Calculated properties

crystal	system	theory	remark	q(EF = E_VBM), a-InGaZn₄O₇ [e]	thermodynamically stable charge state for EF at the a-InGaZn₄O₇ CBM [e]
substitutional zinc (Zn_Al) near the interface in an amorphous Al₂O₃-on-InGaZn₄O₇ stack, both layers amorphous	5.1 Å deep in the a-Al₂O₃ layer measured from interface 2, bonded to 5 O	HISS	one site in one model; shallow levels aren't counted; includes a wider rearrangement of the stack	1	-1